Task: estimate the LAK result for WMo3N4 (P-3m1).
Answer: density of states within about 0.4 eV of the Fermi energy 0.361 states/eV per atom

Task: estimate the r²SCAN+D3(BJ) result for a nanosheet of WMoSe2Te2 (Pmn21, #31) (2 ML) (remark: doubtful).
Answer: WF 4.5 eV

Task: estimate the PBE+D3(BJ) result for BiNbTe3Se (Pmn21) (remark: doubtful: the cell and its end members may not have kept one structure).
Answer: mixing enthalpy with respect to Pmn21 BiNbTe4 and Pmn21 BiNbSe4 12.01 meV atom⁻¹

Q: What does vdW-DF-C09 give for a (11-20)-oriented surface of CoAgCu2 (P-6m2, #187) (7.8 Å thick film)?
A: The density of states within about 0.2 eV of the Fermi energy is 0.732 states/eV per atom, the spin polarisation in the vicinity of the Fermi level is -45.82 % and the largest local magnetic moment (spin contribution) is 1.768 μ_B.

Task: estimate the DFT-PBEsol result for a (11-20)-oriented surface of AlB3P2As2 (R3m, #160) (8.5 Å thick film).
Answer: ionisation energy 5.1 eV

Q: What does DFT-PBE give for Al6Sb4AsP (C222, #21)?
A: The formation energy per atom is -0.3 eV per atom.

Q: What does DFT-PBE give for Hf2TeSe3 (P-3m1, #164) (remark: doubtful: it includes the strain energy of another functional's geometry)?
A: The formation energy per atom is -1.2 eV per atom.

Task: estimate the DFT-r2SCAN result for a nanosheet of Bi2InSbTe6 (remark: doubtful).
Answer: ionisation energy 5.5 eV